Calculated properties

* O-vacancy defect near the interface of an amorphous SiO2 film on amorphous InGaZnO4 (model #2), z = 5.7 Å into a-SiO2 (z = 0 at interface 2), bonding neighbors: 2 Si: DFT-r2SCAN (remark: one site in one model; shallow levels aren't counted) stable charge across the gap of amorphous InGaZnO4 2 e